Task: estimate the PBEsol at r2SCAN's lattice result for interstitial F next to interstitial O in zinc-blende SiGe in F-43m (an ordered alloy, charge -1, Cs symmetry, local vibrational mode: the 2nd highest of 7 found about its light atoms) (remark: the defect has a further local mode, which wasn't calculated).
Answer: harmonic vibrational frequency (64-site supercell, single k-point) 524 1/cm

Task: estimate the RPBE at r2SCAN's lattice result for the N self-interstitial in β-Si₃N₄ (charge +1, C1 symmetry, local vibrational mode: the 2nd highest of 2, mainly a stretch of Si-N, in a phonon gap) (remark: its lab check passed, but had no case like this; the structure may be metastable in r2SCAN; may lie within the host's longitudinal optical band).
Answer: ν_harm 784 1/cm

Task: estimate the rev-vdW-DF2 result for the band of the rock of SiH3 bonded to Si (2 modes per cell) at the reacting site after the step Si2H6(g) → Si2H5* + H* (at two bonded surface atoms (bare Ge and bare Ge)) on Si(110) surface with all other sites capped by H (in-plane cell area of 1.3 nm²) (remark: the product may have lower forms).
Answer: harmonic band position averaged over modes with intensities as weights 489 1/cm

Task: estimate the r2SCAN+rVV10 result for the band of the O-H stretch of OH bonded to two Hf (one mode per cell) at the reacting site before the step O-H* + O-HfCl3* → (O)2HfCl2* + HCl (earlier: HfCl4 binds at O-H and loses Cl as HCl) on hydroxylated monoclinic HfO2(-111), with 2.3 terminal OH and 2.3 bridging OH per nm² (1.3 nm² cell) (remark: such values missed their lab check in r2SCAN+rVV10).
Answer: ν̃_harm 3787 1/cm, anharmonic wavenumber estimated from a Morse potential 3598 1/cm and harmonic freq. (deuterated, H → D) 2756 1/cm